{"formula": "SiH3CH3* → CH3* + SiH3* step on Si-terminated C54 TiSi2(111) at a pre-coverage of 8.8 Si nm⁻²", "case": "supercell area of 1.36 nm²", "xc": "RPBE//rev-vdW-DF2", "remark": "the reactant is unbound in this method, so this means little", "energy barrier for the surface reaction from the adsorbed initial state [eV]": 1.82}
{"formula": "non-crystalline In–Ga–Zn oxide with [In]:[Ga]:[Zn] = 1:1:2", "case": "O atom (neighbours Ga at 1.85 Å (which has 4 O), Zn at 1.92 Å (5 O), In at 2.04 Å (5 O); 3.28 Å from the defect) at an O vacancy (charge 0; the missing O was bonded to 1 In, 1 Ga and 2 Zn; nearest metals Ga at 1.6 Å, In at 1.6 Å, Zn at 2.7 Å, Zn at 2.9 Å and Ga at 3.1 Å)", "xc": "r2SCAN ΔSCF", "remark": "not checked against measurements; a learned potential made the glass", "XPS chemical shift ΔEb of the O 1s level relative to its mean in the defect-free film [eV]": -0.11}
{"formula": "aqueous-phase Si-O bond-breaking reaction between the HF2⁻ anion and Si(OH)3-OH", "case": "6 additional explicit H₂O, etchant at 1 mol L⁻¹, associative reaction path", "xc": "ωB97M-V/SMD//B3LYP-D4", "remark": "this method missed its lab check", "Gibbs free energy of the reactant complex relative to the separated reactants at 25 °C [kJ/mol]": 21.9, "free energy of the Si–F bond-forming transition state TS1 relative to the isolated reactants at 25 °C [kJ/mol]": 53.0, "Gibbs free energy of the first intermediate (adduct) relative to the separated reactants at 25 °C [kJ/mol]": 42.8, "G(INT2, adduct) − G(separated reactants) at 25 °C [kJ/mol]": 23.2, "G(TS3, Si-O breaking) − ΣG(isolated reactants) at 25 °C [kJ/mol]": 27.7, "relative free energy of the product complex (PC) at 25 °C, with the sum of the isolated reactants set to zero [kJ/mol]": -1.9}
{"formula": "bare (110) surface of rutile SnO2", "case": "C atom (in C5HF6O2; bonded to 3 F and C; one of 2 alike) of reacted hexafluoroacetylacetone (enol) (split into C5HF6O2 (on Sn) and H (on O)), θ = 0.78 nm⁻²", "xc": "HSE06 ΔSCF on r2SCAN+rVV10 geometries", "remark": "its lab check passed, but had no case like this; other products may be lower", "C 1s BE (vs. E_vac of the adsorbate-free surface, one-point calibration to experiment) [eV]": 298.37}
{"formula": "amorphous SiO2 surface with 4.1 OH nm⁻²", "case": "etch step (*O)3SiF + HF(g) + HF(g) → (*O)2SiF2 + *OH + HF(g) (HF breaking the Si-O back bond, with a second HF as the proton's relay), site with one Si atom initially bonded to one F (1.59 Å) and three O (1.60, 1.62, 1.63 Å), 1.45 nm² surface cell", "xc": "r2SCAN+rVV10", "remark": "one patch of a glass that a learned potential made; one site of one small amorphous model; the reference surface relaxed to a lower form; the surface is metastable, as it has a lower form", "zero-point vibrational energy correction to the barrier from the adsorbed state [eV]": -0.10, "zero-point vibrational energy correction to the TS energy, with separated reactants as the zero of energy [eV]": 0.06, "ZPE correction to the co-adsorption energy of the two molecules in the pre-reaction state [eV]": 0.16, "ΔE_ZPE for the reaction, from isolated reactants to isolated products [eV]": 0.10}
{"formula": "In-Ga-O in the amorphous phase (In:Ga at. ratio 3:1)", "case": "In atom (bonded to 6 O; to 5 O without the defect; 2.72 Å from the defect) at interstitial H (charge +1; as a hydroxyl; nearest metals In at 2.7 Å, In at 2.7 Å, In at 2.8 Å, Ga at 3.1 Å and In at 3.5 Å)", "xc": "LAK on r2SCAN geometries", "remark": "such values missed their lab check, which had only other elements; a learned potential made the glass", "¹¹⁵In NMR quadrupolar coupling parameter C_Q [MHz]": 180}
{"formula": "the reaction Al(CH3)3* → Al(CH3)2* + CH3* on Al/Ru-terminated RuAl(110)", "xc": "harmonic transition-state theory on r2SCAN+rVV10//rev-vdW-DF2", "remark": "the same calculation in rev-vdW-DF2 missed its lab check on barriers; the slab's lower magnetic state isn't used; further bonds break past the saddle", "lg(k_fwd/s⁻¹) at 200 °C": 11.2, "lg(k_fwd/s⁻¹) at 300 °C": 11.4, "lg(k_fwd/s⁻¹) at 400 °C": 11.5, "log10 of the reverse rate constant in s⁻¹ at 300 °C, per site at unit coverages": 7.1, "log10 of the fraction of gas-phase collisions with the surface that lead to reaction at 300 °C": 0.0}
{"formula": "cubic In2O3", "case": "Ca_In, In site, CN = 6 (O), d_avg = 2.18 Å, M = 2 μB (q = +1), 1 μB (q = 0)", "xc": "HISS", "remark": "the same atoms are lower as another defect; such values missed their lab check", "1D effective phonon energy ħΩ, charge +1, +1/0 CCD [meV]": 26, "Franck–Condon relaxation energy in charge state 0 after a vertical transition from charge state +1 [eV]": 1.48, "Huang–Rhys factor S for relaxation in charge state 0 from the geometry of charge state +1": 42, "1D effective phonon energy ħΩ, charge 0, +1/0 CCD [meV]": 33, "PL band width W(0 K) for electron capture by the +1 state [eV]": 0.53}
{"formula": "NbSi2", "sg": "P6222, no. 180", "case": "vacancy-assisted Pd migration, Si sublattice, paired with V_Si, rich limits at the elemental references or the onset of spontaneous vacancy formation, other compounds not considered", "xc": "r²SCAN", "remark": "this method missed its lab check; diffusion in real samples may be far faster", "Q with thermal equilibrium vacancies (Nb-rich limit) [eV]": 2.27, "Q with thermal equilibrium vacancies (Si-rich limit) [eV]": 3.07}
{"formula": "gaseous HfCl4(NH3)", "case": "name: amminetetrachlorohafnium", "xc": "G0W0@ωB97X-D3(BJ)//ωB97X-D3(BJ)", "remark": "not checked against measurements", "ionisation energy of occupied level 7, counted from the highest, degenerate levels grouped [eV]": 13.0, "ionisation energy of occupied level 8, counted from the highest, degenerate levels grouped [eV]": 13.5, "ionisation energy of occupied level 9, counted from the highest, degenerate levels grouped [eV]": 14.8, "ionisation energy of occupied level 10, counted from the highest, degenerate levels grouped [eV]": 18.7, "ionisation energy of occupied level 11, counted from the highest, degenerate levels grouped [eV]": 24.3, "ionisation energy of occupied level 12, counted from the highest, degenerate levels grouped [eV]": 24.7}
{"formula": "Ga-Zn-O in the amorphous phase (Ga:Zn at. ratio 5:1)", "case": "Ga atom (bonded to 4 O; 3.82 Å from the defect) at an O vacancy (charge 0; the missing O was bonded to 2 Ga and 1 Zn; nearest metals Ga at 1.6 Å, Ga at 1.7 Å, Zn at 2.6 Å, Ga at 3.0 Å and Ga at 3.3 Å)", "xc": "r²SCAN", "remark": "such values missed their lab check; a learned potential made the glass", "nuclear quadrupole coupling constant C_Q of ⁷¹Ga [MHz]": 18.6, "asymmetry parameter η of the electric field gradient tensor": 0.82}
{"formula": "CH2C(O)CHCC adsorbed on the Rh (100) facet", "xc": "rev-vdW-DF2", "remark": "this method missed its lab check", "ΔEf (vs. CH4(g), H2O(g), H2(g)) [eV]": 4.86}